First-principles data

an O vacancy near the interface of SiO2 on the polar faces of GaN, 1.2 Å into the amorphous SiO2 from interface 1, the Ga face, (0001), of GaN against SiO2, total charge 0, reaction: the O vacancy + H2 → 2 H on its cations / RPBE (remark: one path at one site in one model; more than one step, with one saddle converged; not checked against measurements) / energy barrier from the initial state to the transition state: 1.76 eV / activation energy of the reverse reaction: 2.12 eV
Si dangling bond with two Si and one O back bonds near the Si(001)/HfSiO4 interface, 0.6 Å into the Si from interface 2, the lower (001) face of Si against HfSiO4, total charge -1, reaction: Si-H + H in a bond of the channel → bare Si + H2 / HSE06 hybrid DFT (remark: one path at one site in one model; the bonds that change differ from those named; this method missed its lab check) / energy barrier from the initial state to the transition state: 1.30 eV / activation energy of the reverse reaction: 0.47 eV / total-energy change from initial to final state: 0.83 eV
arsenic dangling bond with two Ga and one In back-bond neighbors near the interface between Al2O3 and In0.5Ga0.5As(110), 1.1 Å into the In0.5Ga0.5As from interface 2, the lower (110) face of In0.5Ga0.5As against Al2O3, total charge 0, reaction: As-H → bare As + H on a nearby anion / RPBE (remark: one path at one site in one model; an end point may not be fully relaxed; more than one step, with one saddle converged; the path dips below its start; not checked against measurements) / energy barrier from the initial state to the transition state: 0.96 eV
an O vacancy near the interface of SiO2 on Si(001) (model 3), 5.7 Å into the amorphous SiO2 from interface 1, total charge 0, reaction: Si-Si + H2O → Si-OH + H-Si / HISS (remark: one path at one site in one model; not checked against measurements) / energy barrier from the initial state to the transition state: 1.13 eV / activation energy of the reverse reaction: 3.39 eV / total-energy change from initial to final state: -2.26 eV
C dangling bond on a C adatom above a subsurface second-layer C, back-bonded to three Si, near the interface of SiO2 with the polar (0001) and (000-1) faces of 4H-SiC, 0.5 Å into the amorphous SiO2 from interface 1, the Si face, (0001), of 4H-SiC against SiO2, total charge 0, reaction: C• + HF → C-F + H / LC-ωPBE (remark: one path at one site in one model; a route with other bond changes is lower; the released atom ends up bonded, not free; an end point may not be fully relaxed; more than one step, with one saddle converged; the path dips below its start; not checked against measurements) / energy barrier from the initial state to the transition state: 1.75 eV
intact N site in the near-interface region of Si4O5N2 on Si(001), 0.1 Å into the amorphous Si4O5N2 from interface 2, total charge +1, reaction: H in a bond of the channel → H on the interface's N / HSE06 hybrid DFT (remark: one path at one site in one model; the reactants have a lower arrangement; not checked against measurements) / energy barrier from the initial state to the transition state: 1.36 eV / total-energy change from initial to final state: -0.62 eV
(Ge)(O)(Si)Si dangling-bond center, with the DB on the central Si, near the SiO2/Si0.5Ge0.5(001) interface (Si0.5Ge0.5 coherently strained to Si), 0.7 Å into the Si0.5Ge0.5 from interface 2, total charge -1, reaction: Si-H → H in one of that atom's back bonds / HSE06 hybrid DFT (remark: one path at one site in one model; a carrier stays in the bands, so the reacting atoms have another charge; this method missed its lab check) / energy barrier from the initial state to the transition state: 1.92 eV / activation energy of the reverse reaction: 0.07 eV / total-energy change from initial to final state: 1.85 eV
undercoordinated Ge atom (three bonds to Si, one dangling bond) near the boundary between SiO2 and the (001) surface of relaxed Si0.75Ge0.25, 0.5 Å into the Si0.75Ge0.25 from interface 2, total charge 0, reaction: Ge• + H2O → Ge-OH + H / RPBE (remark: one path at one site in one model; the released atom ends up bonded, not free; an end point may not be fully relaxed; not checked against measurements) / energy barrier from the initial state to the transition state: 1.87 eV
O₂Ge≡Ge• centre near the GeO2/Ge(001) interface, model 2, 1.1 Å into the amorphous GeO2 from interface 1, total charge 0, reaction: Ge-H → bare Ge + H on a nearby anion / RPBE (remark: one path at one site in one model; not checked against measurements) / energy barrier from the initial state to the transition state: 0.78 eV